First-principles data

HSE06-D3(BJ)//r2SCAN+rVV10 run on low-cristobalite SiO2(101) with 4.9 F per nm², ligand transfer F* + B(OCH3)3 → OCH3* + BF(OCH3)2, which hands OCH3 to a top Si atom (originally bonded to 3 O and 1 F), surface area of 1.63 nm² per cell (remark: r2SCAN+rVV10 missed its lab check on barriers) finished: activation barrier relative to the adsorbed state = 0.85 eV, transition-state energy relative to the separated reactants = 0.47 eV, E_a,rev (from the adsorbed products) = 0.78 eV, largest cumulative energy rise from any state to a later one on the reaction and desorption pathway = 0.85 eV
r2SCAN+rVV10 run on bare Co(0001), reaction Co(C5H5)(CO)* → Co(C5H5)* + CO* (further dissociation; following CoCp(CO)2 → Co(C5H5)(CO)* + CO*; the grafted Co is bonded to four Co of the surface), 0.84 nm² cell (remark: not checked against measurements) finished: activation energy E_a = 0.31 eV, activation energy of the reverse reaction starting from an intermediate = 0.42 eV
HSE06-D3(BJ)//r2SCAN+rVV10 run on otherwise clean InN(10-10), reaction Ga(CH3)3(g) + NH2* → NH(Ga(CH3)2)* + CH4(g) (exchange with a surface group; the two bonds swap partners) at a surface In atom, a neighbouring N bears H, 1.61 nm² cell (remark: not checked against measurements; a barrierless path may exist; a higher saddle may lie on the way; a lower path may exist; the surface rearranged as it relaxed) finished: activation barrier relative to the adsorbed state = 2.36 eV, transition-state energy relative to the separated reactants = 0.25 eV, activation energy of the reverse reaction starting from the adsorbed products = 1.62 eV
rev-vdW-DF2//r2SCAN+rVV10 run on otherwise H-covered 3C-SiC(001)-2×1, reaction PH3(g) → PH2* + H* (dissociative adsorption) at the two atoms of one dimer (bare Si and bare Si), A = 1.52 nm² per surface cell (remark: r2SCAN+rVV10 missed its lab check on barriers) finished: activation barrier relative to the adsorbed state = 0.39 eV, transition-state energy relative to the separated reactants = -0.63 eV, reverse barrier = 2.31 eV
r2SCAN+rVV10 run on ScF3(100) at its fivefold site, ligand transfer F* + CCl4 → Cl* + CFCl3, which hands Cl to a top Sc atom (originally bonded to 5 F), surface area of 1.62 nm² per cell (remark: this method missed its lab check on barriers; the saddle may be that of another motion) finished: activation barrier relative to the adsorbed state = 0.78 eV, transition-state energy relative to the separated reactants = 0.08 eV, E_a,rev (from the adsorbed products) = 0.56 eV, largest cumulative energy rise from any state to a later one on the reaction and desorption pathway = 0.78 eV
HSE06-D3(BJ)//r2SCAN+rVV10 with a ωB97M-V cluster correction run on β-Si3N4(0001) with NH2 at 6.0 × 10¹⁴ cm⁻² and NH at 6.0 × 10¹⁴ cm⁻², reaction N-H* + AlH3(NEtMe2) → N-AlH2(NEtMe2)* + H2 (first ligand exchange), in-plane supercell area of 1.50 nm² (remark: r2SCAN+rVV10 missed its lab check on barriers) finished: energy barrier relative to the adsorbed reactants = 1.18 eV, transition-state energy relative to the separated reactants = 0.30 eV, E_a,rev (from adsorbed products) = 1.20 eV
RPBE//r2SCAN+rVV10 run on clean Al(111), reaction F* + BF2* → BF3 (ligand's removal by a reducing agent's fragment; following BF3 → BF2* + F*; the grafted B is bonded to one Al of the surface), A = 1.10 nm² per surface cell (remark: not checked against measurements) finished: activation energy E_a = 0.10 eV, activation energy of the reverse reaction starting from the adsorbed products = 0.03 eV
HSE06-D3(BJ)//r2SCAN+rVV10 with a CCSD(T) cluster correction run on Si(110), with one F on each top Si atom, etch step (*Si)(*SiF)SiF2 + H2O(g) → (*Si)SiF2(OH) + *SiHF (H2O breaking the Si-Si chain bond; once the site has reacted with 1 F2), 1.25 nm² cell (remark: r2SCAN+rVV10 missed its lab check on barriers) finished: activation barrier relative to the adsorbed reactants = 1.82 eV, transition-state energy relative to the separated reactants = 1.43 eV, reverse barrier = 2.29 eV